At the rev-vdW-DF2 level, SiF₄* on Ni/Si-terminated NiSi(111) shows a maximum F-Si bond length within the adsorbate of 1.58 Å. According to rev-vdW-DF2, SiHF3 adsorbed on Ir(111) has a maximum F-Si bond length within the adsorbate of 1.59 Å and a r(Si–H) within the adsorbate of 1.47 Å. According to rev-vdW-DF2, SiF4 adsorbed on Mo(321) has a maximum F-Si bond length within the adsorbate of 1.59 Å. According to rev-vdW-DF2, SiF₄ adsorption on Ni-terminated δ-Ni₂Si(100), axes ordered b < a < c has a maximum F-Si bond length within the adsorbate of 1.58 Å.